Calculated properties

## S6O18 (R-3)
r2SCAN+D4 results
shear elastic modulus: 5 GPa
Young's modulus: 14 GPa

## NbCrSn4 (F222)
r2SCAN meta-GGA results
shear elastic modulus: 40 GPa
Young's modulus: 102 GPa

## La5Cu4GaAl15 (I4)
r2SCAN meta-GGA results
shear elastic modulus: 55 GPa
Young's modulus: 136 GPa

## CoPd5Pb2Bi2Se4 (P1)
r2SCAN meta-GGA results
shear elastic modulus: 17 GPa
Young's modulus: 47 GPa

## MnCo2B2 (Cmmm)
r2SCAN meta-GGA results
shear elastic modulus: 113 GPa
Young's modulus: 284 GPa

## ferric titanate (Fe2TiO5) (Pm)
r2SCAN+U results
shear elastic modulus: 23 GPa
Young's modulus: 64 GPa

## Ca3Ti2VN6 (P-1)
r2SCAN meta-GGA results
shear elastic modulus: 59 GPa
Young's modulus: 154 GPa

## RaNdAgTe3 (Cmcm)
r2SCAN+rVV10 results
shear elastic modulus: 19.1 GPa
Young's modulus: 49.2 GPa